Computed values

Sc3CS2 in P-3m1; phonons alone in r2SCAN, at 300 K; mean free path of conduction electrons at room temperature with the r2SCAN meta-GGA: 8.0 nm
LiAuF6 in R-3; r2SCAN; E_f: -1.6 eV per atom
NaNdTi2O6 in Pmc21; r2SCAN, of the electrons alone, at long wavelengths; refractive index n: 2.331; Δn: 0.042
MgIn2Se4 in R-3m; a calculation of effective masses (r2SCAN on HSE06's structure, without spin-orbit coupling); ⟨mh*⟩: 2.52 m₀; electron effective mass for density of states calculations: 0.17 m₀; m*e along the lightest axis: 0.16 m₀; electron effective mass in the heaviest direction: 0.24 m₀; vertical energy gap from the conduction band edge to the next band up: 0.84 eV; DOS effective mass md* for holes: 8.37 m₀